DFT results

| compound | symmetry | system | theory | remark | result |
|---|---|---|---|---|---|
| CoNiB | Fmmm | under -2.4% of biaxial strain in the (100) plane ({001} on the underlying tetragonal axes) | PBEsol | - | DOS within ~0.4 eV of E_F 0.867 states/eV per atom; spin polarisation near the Fermi level -18.05 %; maximum site-projected spin moment 0.547 μB |
| Hf2Ti3N5 | C2/m, no. 12 | - | LDA | - | DOS within ~0.4 eV of E_F 0.396 states/eV per atom |
| pyrite-type PtSb2 | Pa-3, no. 205 | point defect In(Sb), sublattice concentration 1/16 | r²SCAN | - | DOS within ~0.4 eV of E_F 0.283 states/eV per atom |
| Sr5Ca3 | I4/mmm, no. 139 | point defect Ba(Ca) (next to 2 Ca and 10 Sr), sublattice concentration 1/12 | PBEsol | - | DOS within ~0.4 eV of E_F 1.130 states/eV per atom |
| Hf3InN4 | Pm-3m, no. 221 | neutral point defect V(Hf), 32 atoms per supercell | r²SCAN | - | DOS within ~0.4 eV of E_F 0.161 states/eV per atom |
| SnGeSi | P3m1, no. 156 | neutral point defect Ge(Si) (next to 3 Ge and 1 Sn), 24 atoms per supercell | r²SCAN | doubtful | DOS within ~0.4 eV of E_F 0.047 states/eV per atom |
| PdNiGeSi | Pmn2_1, no. 31 | point defect Ga(Ge), sublattice concentration 1/8 | PBEsol | - | DOS within ~0.4 eV of E_F 0.284 states/eV per atom |
| Ag5Pb2O6 | P-31m, no. 162 | neutral point defect Ag(Pb), 26 atoms per supercell | PBEsol | - | DOS within ~0.4 eV of E_F 0.200 states/eV per atom |
| Ca2GaSn | Amm2, no. 38 | neutral point defect V(Ga), 28 atoms per supercell | PBEsol | - | DOS within ~0.4 eV of E_F 0.441 states/eV per atom |
| TaW2MoSi8 | P2/m, no. 10 | neutral point defect B(i), 24 atoms per supercell | PBEsol | - | DOS within ~0.4 eV of E_F 0.187 states/eV per atom |
| SnGe | C2/m, no. 12 | +4.5% biaxial strain in the (010) plane | r²SCAN | - | DOS within ~0.4 eV of E_F 0.427 states/eV per atom |
| Hf2TiCN2 | P3m1, no. 156 | - | LDA | - | DOS within ~0.4 eV of E_F 0.290 states/eV per atom |
| HfZrMo2S8 | Pm, no. 6 | - | r2SCAN+rVV10 | doubtful | DOS within ~0.4 eV of E_F 0.153 states/eV per atom |
| TiTaAl6 | P4/mmm, no. 123 | point defect Hf(Ta), sublattice concentration 1/4 | LAK | - | DOS within ~0.4 eV of E_F 0.300 states/eV per atom |
| Ti3W3Ir2 | Pmm2, no. 25 | - | r²SCAN | - | DOS within ~0.4 eV of E_F 0.670 states/eV per atom |
| Hf2ZrTiSi4 | Pm, no. 6 | neutral point defect V(Hf) (site 1 of 2), 32 atoms per supercell | LDA | - | DOS within ~0.4 eV of E_F 0.408 states/eV per atom |
| HfGe2 | Cmcm, no. 63 | neutral point defect V(Ge) (8-fold site), 30 atoms per supercell | PBEsol | - | DOS within ~0.4 eV of E_F 0.276 states/eV per atom |
| CuGaAl4O8 | F-43m, no. 216 | neutral point defect V(O) (next to 3 Al and 1 Cu), 28 atoms per supercell | vdW-DF-cx | - | DOS within ~0.4 eV of E_F 0.014 states/eV per atom |
| MoNbS4 | P-6m2 | neutral Mo interstitial, 24-atom cell | LDA | - | DOS within ~0.4 eV of E_F 0.361 states/eV per atom |
| RhCo2 | P3m1, no. 156 | point defect Ni(Rh) (site 2 of 4), 25% Ni-doped | PBEsol | doubtful | DOS within ~0.4 eV of E_F 1.148 states/eV per atom; M_tot per cell 15.68 μB |
| RuPdSi4 | R-3m, no. 166 | neutral point defect V(Si) (10-fold site), 24 atoms per supercell | PBE | - | DOS within ~0.4 eV of E_F 0.443 states/eV per atom |
| Nb5Se4 | I4/m, no. 87 | neutral point defect Nb(i), 27 atoms per supercell | PBE | - | DOS within ~0.4 eV of E_F 0.558 states/eV per atom |
| Co3Pt2Ni3 | P-4m2 | Cu substituting for Ni (next to 4 Co, 4 Ni and 4 Pt), under +0.8% of biaxial strain in the (001) plane, 16.7% Cu | PBE | - | DOS within ~0.4 eV of E_F 1.155 states/eV per atom; spin polarisation near the Fermi level -55.64 %; M_tot per cell 15.05 μB; maximum site-projected spin moment 1.759 μB |
| Sr2CuO3 | Immm, no. 71 | neutral point defect Sr(i), 30 atoms per supercell | r²SCAN | - | DOS within ~0.4 eV of E_F 0.178 states/eV per atom |
| VGe3 | Pm-3n, no. 223 | - | LDA | - | DOS within ~0.4 eV of E_F 0.671 states/eV per atom; spin polarisation near the Fermi level -13.56 %; maximum site-projected spin moment 1.755 μB |
| Sn2GeSi | R3m | - | PBE | - | DOS within ~0.4 eV of E_F 0.213 states/eV per atom |
| Zr3Ti2Si3 | P6_3/mcm, no. 193 | - | PBE | - | DOS within ~0.4 eV of E_F 0.604 states/eV per atom |
| Hf2CO | R-3m, no. 166 | neutral point defect N(i), 28 atoms per supercell | r²SCAN | - | DOS within ~0.4 eV of E_F 0.213 states/eV per atom |
| SrPd2PAs | P4mm | K substituting for Sr, 25% K | r²SCAN | - | DOS within ~0.4 eV of E_F 0.346 states/eV per atom |
| Ti2SiGe | P2/m | Sb substituting for Ge, under +1.5% of biaxial strain in the (001) plane (on the ordered crystal's own axes), 1 in 6 | r²SCAN | - | DOS within ~0.4 eV of E_F 0.574 states/eV per atom |
| Ta2NbSi6 | C222, no. 21 | point defect Al(Si) (next to 3 Nb, 9 Si and 2 Ta), 4.17% Al-doped | PBE | - | DOS within ~0.4 eV of E_F 0.308 states/eV per atom |
| NiTi2 | Fm-3m, no. 225 | neutral point defect Ti(Ni), 24 atoms per supercell | AM05 | - | DOS within ~0.4 eV of E_F 1.591 states/eV per atom |